Calculated properties

[r²SCAN] Ti₃N₂ (titanium nitride) (space group R3m, rhombohedral): density of states within about 0.2 eV of the Fermi energy = 0.628 states/eV per atom, free-carrier plasma energy averaged over all directions = 2.635 eV, unscreened plasma energy in the basal plane = 2.563 eV, ω_p ∥ c = 2.774 eV, direction-averaged ρλ = 19.00 10⁻¹⁶ Ω m², product of resistivity and electron mean free path in the ab plane = 20.64 10⁻¹⁶ Ω m²
[r2SCAN+SOC] intermetallic WRh₄Al₃ (space group P4/mmm, tetragonal): density of states within about 0.2 eV of the Fermi energy = 0.301 states/eV per atom